Simulation summary

crystal & space group & system & theory & volume per atom [Å³ per atom] \\
\hline
GaSc$_4$Al$_2$N$_7$ & I4mm & +2.25% biaxial strain in the (110) plane & DFT (PBE) & 11 \\